Q: What does the study of adsorption in the RPA (on RPBE's orbitals and structures) give for the PdMgSm (0001) surface in P-62m?
A: The RPA site energy difference for adsorbed H (atop minus most favorable other site) is 0.68 eV.

Task: estimate the the study of adsorption in the RPA (on RPBE's orbitals and structures) result for the ZnPdCa (010) surface in Pnma.
Answer: RPA site energy difference for adsorbed H (atop minus most favorable other site) 0.28 eV

Task: estimate the the study of adsorption in the RPA (on RPBE's orbitals and structures) result for the Pd6LaCa5 (010) surface in Cmmm (sites: 2).
Answer: RPA site energy difference for adsorbed H (atop minus most favorable other site) 0.07 eV

Q: What does the study of adsorption in the RPA (on RPBE's orbitals and structures) give for the ZnPt5As (001) surface in P4/mmm?
A: The RPA site energy difference for adsorbed H (atop minus most favorable other site) is 0.52 eV.

Q: What does the study of adsorption in the RPA (on RPBE's orbitals and structures) give for the Pd2Ca3AsP2 (001) surface in Cmcm?
A: The RPA site energy difference for adsorbed H (atop minus most favorable other site) is 0.45 eV.